Compound; System; Method; Remark; Change in ionisation energy from the bare film (from the bulk band edge, mean of both faces) [eV]
substrate-free Hf0.5Zr0.5O2 film with a thickness of 6 cation layers, cut parallel to the (010) plane of the polar Pca21 crystal; Ps along c, interleaved Hf and Zr atomic layers, double-sided NH3 adsorption, 2 per side per 27 Å² cell; HSE06 on r²SCAN+rVV10 geometries; "not checked against measurements; the bare film is only metastable; sensitive to the arrangement of H"; -3.28